Calculated properties

* Cu$_{2}$BiGaO$_{4}$ in P$\bar{3}$m1, #164: PBEsol heat of formation -1.0 eV per atom
* Tl2Ga2SSe3 in P3m1: SCAN (remark: doubtful: it includes the strain energy of another functional's geometry) heat of formation -0.4 eV per atom
* Ge$_{3}$Se$_{2}$Te in Immm, #71: PET-OMAD-S (machine-learned potential) heat of formation -0.2 eV per atom
* Al7P2As5 in R3m: PET-OMAD-S (machine-learned potential) heat of formation -0.5 eV per atom
* PbSiC$_{2}$ in R3m, #160: BLYP heat of formation 0.8 eV per atom
* ordered Hf$_{0.25}$Ti$_{0.75}$Si in Pmmm, #47: PBEsol heat of formation -0.6 eV per atom
* TiV$_{2}$NbO$_{8}$ in C2/m, #12: vdW-DF-C09 heat of formation -3.0 eV per atom
* Ba$_{3}$HfTi$_{2}$O$_{9}$ in P4/mmm, #123: LAK (remark: doubtful: it includes the strain energy of another functional's geometry) heat of formation -3.5 eV per atom
* VGeSi in I4mm, #107: PBEsol heat of formation -0.3 eV per atom
* AsGa$_{2}$AlSb$_{4}$ in P$\bar{4}$m2, #115: LDA heat of formation 0.1 eV per atom
* LiAlNbP3 in Ama2: PBEsol heat of formation -0.3 eV per atom
* AlTaO$_{4}$ (aluminum tantalate) in Cmc2$_{1}$, #36: SevenNet-0 (machine-learned potential) heat of formation -2.8 eV per atom
* Li$_{2}$TlAl in Fm$\bar{3}$m, #225: PBEsol heat of formation -0.2 eV per atom
* InGaTe$_{3}$ in Cc, #9: MACE-MPA-0 (machine-learned potential) heat of formation -0.3 eV per atom
* LiNa$_{5}$S$_{6}$ in Amm2, #38: LDA heat of formation -0.9 eV per atom
* La2ScAlO6 in P4/mmm: PBEsol (remark: doubtful: it includes the strain energy of another functional's geometry) heat of formation -3.5 eV per atom
* IrAgCd$_{4}$Ga$_{2}$ in R3m, #160: PBEsol heat of formation 0.0 eV per atom
* PdCuIn4 in I422: PBEsol heat of formation -0.2 eV per atom
* InBP$_{2}$ in P3m1, #156: PET-MAD-S 1.6 (machine-learned potential) heat of formation 0.1 eV per atom
* Sr2ZrSnO6 in Fm-3m: revTPSS (remark: doubtful: it includes the strain energy of another functional's geometry) heat of formation -2.8 eV per atom
* In2PSb in R3m: optB86b-vdW (remark: doubtful: it includes the strain energy of another functional's geometry) heat of formation -0.1 eV per atom
* PbS4Si in #82: PET-OMat-S (machine-learned potential) (remark: doubtful: it relaxed to a cell whose proportions differ from the given one's by over 8%) heat of formation -0.3 eV per atom
* Mg2SSe in Ima2: PW91 heat of formation -1.4 eV per atom
* antiperovskite Sr$_{3}$PbO in Pm$\bar{3}$m, #221: LDA heat of formation -1.7 eV per atom
* RuAl2B6 in R-3m, R-3m order with 42% unlike pairs: PET-OMAD-S (machine-learned potential) heat of formation 0.0 eV per atom
* ZrS$_{2}$ (zirconium disulfide) in P4$_{2}$/nmc, #137: PBEsol heat of formation -1.4 eV per atom [lab value: ZrS2 (P-3m1): formation enthalpy -135.3 kcal/mol (298 K)]
* BiNb$_{2}$AsS$_{4}$ in P$\bar{3}$m1, #164: PBE heat of formation -0.8 eV per atom
* Ba$_{10}$InAl$_{10}$Sb in Pmm2, #25: r2SCAN+SOC (remark: doubtful: it includes the strain energy of another functional's geometry) heat of formation -0.5 eV per atom
* CoPt$_{2}$RuSi$_{4}$ in Pm, #6: PBEsol heat of formation -0.7 eV per atom
* GeSiO4 in Cmmm: PBE heat of formation -2.0 eV per atom
* Si$_{5}$C$_{3}$Ge$_{2}$ in P3m1, #156: optB88-vdW heat of formation 0.1 eV per atom
* SrSc2HfO6 in Pmc21: r2SCAN (remark: doubtful: it includes the strain energy of another functional's geometry) heat of formation -3.6 eV per atom